Simulation summary

Be$_3$V$_2$O$_8$ (#5), (11$\bar{2}$) face
functional: r2SCAN
remark: may be polar
surface energy: 0.6 J/m2

PtCu$_4$ (#87), (121) face
functional: r2SCAN
surface energy: 1.5 J/m2

Si$_2$Te$_3$ (#15), (310) face
functional: r2SCAN
surface energy: 0.0 J/m2

TaZn$_3$ (#221), (311) face
functional: r2SCAN
surface energy: 2.2 J/m2

Na$_3$AlF$_6$ (#146), (10$\bar{1}$1) face
functional: r2SCAN
remark: perhaps lowered by a distortion
surface energy: 0.6 J/m2

(SF$_3$)(BF$_4$) (#23), (110) face
functional: r²SCAN+rVV10
surface energy: 0.0 J/m2

rutile-type CuF$_2$ (#136), (310) face
functional: r2SCAN
surface energy: 0.3 J/m2

HfTaP2 (P63/mmc), (10-14) surface
functional: r2SCAN
surface energy: 1.0 J/m2

Pt4ZnSi3 (R3), (11-23) surface
functional: PBEsol
surface energy: 1.1 J/m2

FeNiSi$_4$ (#141), (110) face, NM calculation
functional: r2SCAN
surface energy: 1.8 J/m2

IrAlSi$_6$ (#148), (11$\bar{2}$0) face
functional: r2SCAN
remark: may be polar
surface energy: 1.5 J/m2

Na$_3$Au$_5$S$_4$ (#166), (10$\bar{1}$1) face
functional: r2SCAN
remark: may be polar
surface energy: 0.5 J/m2